At the DFT (r2SCAN) level, Sc6Bi2SbTe3 in C2/m shows an average distance from the Te site to its 6 nearest neighbors of 2.994 Å.
According to DFT-PBEsol, ZnMgTe2O8 in P2 has an average distance from the Te site to its 6 nearest neighbors of 1.961 Å.
According to DFT-PBEsol, CdSnMg2Te4 in C2/m has an average distance from the Te site to its 6 nearest neighbors of 3.020 Å.